Simulation summary

* hexagonal LaTaNi$_2$Si$_2$ (lanthanum tantalum nickel silicide) (P6$_3$/mmc): r²SCAN mass density 8.05 g/cm³, energy above the lowest-energy combination of other phases 47 meV atom⁻¹, cohesive energy 5.78 eV per atom, DOS at E$_F$ 0.69 per eV per atom
* monoclinic BaPbS$_2$ (barium lead sulfide) (P2$_1$/c): r²SCAN atomic volume 31 A^3/atom
* monoclinic ZnSnSiO$_5$(2 0 $\bar{1}$) (P2$_1$/m): r²SCAN ionization potential (IP) 8.1 eV
* A-type yttrium(III) oxide (P$\bar{3}$m1): r²SCAN G 52 GPa, Young's modulus 140 GPa [measured: Y2O3 (Ia-3): shear modulus = 65.9 GPa (ceramic, dynamic elastic sphere resonance); Y2O3 (bixbyite, Ia-3): Young's modulus = 175 GPa]
* monoclinic HgZn$_2$(SH)S$_2$Cl (P2$_1$/m): HSE06+D3 E$_f$ -0.7 eV per atom
* monoclinic BiHgO$_2$Cl (C2/m): HSE calculated band gap 3.1 eV
* triclinic Hf$_6$O$_{11}$(CO$_3$) (P$\bar{1}$): r²SCAN B$_0$ 117 GPa
* triclinic Sn$_{12}$Ge$_{11}$TeO$_{48}$ (P$\bar{1}$): B3LYP total magnetic moment per atom 0.0 Bohr magnetons per atom